{"compound": "half-Heusler ScPtSb", "space_group": "F-43m", "system": "(110) surface", "method": "r2SCAN meta-GGA", "remark": "on (110), next to Pt and Sc", "final-state energy for H₂ dissociation onto adjacent sites (r2SCAN) [eV]": -0.77}
{"compound": "Pb3Ta2S4", "space_group": "R-3m", "method": "r2SCAN+rVV10", "net magnetization [μB/atom]": 0.0}
{"compound": "Si₄ON₄H₂", "space_group": "Cmc2₁", "system": "(100) surface", "method": "r2SCAN+D4", "ionization potential (IP) [eV]": 6.8}
{"compound": "YGeTe₃", "space_group": "P2₁/c", "method": "r2SCAN meta-GGA", "atomic volume [Å³ per atom]": 32}
{"compound": "HfZr3C4", "space_group": "Pm-3m", "method": "DFT (PBEsol)", "compression modulus [GPa]": 240}
{"compound": "Sr2AuAl7", "space_group": "P-4m2", "method": "r2SCAN meta-GGA", "net magnetization [μB/atom]": 0.0}
{"compound": "strontium metatantalate", "space_group": "Pnma", "system": "(201) surface", "method": "HSE06, as a correction to r2SCAN", "HSE06 electron affinity [eV]": 2.38, "HSE06 depth of the valence band maximum below the vacuum level [eV]": 7.21}
{"compound": "In₃₁MoO₃₂", "space_group": "P4mm", "method": "r2SCAN meta-GGA", "density [g/cm^3]": 5.95, "signed distance to the hull of all other phases (positive above) [meV atom⁻¹]": 31, "cohesive energy (E_coh) [eV per atom]": 4.19}
{"compound": "Ba₃Cu₂Ge₂O₃", "space_group": "I4/mmm", "method": "r2SCAN+rVV10", "γ (most stable face and termination) [J/m2]": 0.65}
{"compound": "W₂Be", "space_group": "I4/mcm", "method": "r2SCAN meta-GGA", "calculated energy gap [eV]": 0.0}
{"compound": "ReAl2", "space_group": "Immm", "system": "(001) surface", "method": "r2SCAN meta-GGA", "surface formation energy [J/m2]": 1.4}
{"compound": "ordered Cs₀.₅Rb₀.₅Si", "space_group": "C2/c", "method": "HSE06 hybrid DFT", "calculated Eg (direct) [eV]": 2.07, "calculated energy gap including spin-orbit interaction [eV]": 1.89}